First-principles data

Calculations on SrPd2GaAs in P4/nmm with r²SCAN yield an average Bader volume per Sr atom of 18.1 Å^3, an average Bader volume per Pd atom of 21.2 Å^3, an average Bader volume per Ga atom of 17.2 Å^3 and an average Bader volume per As atom of 21.1 Å^3.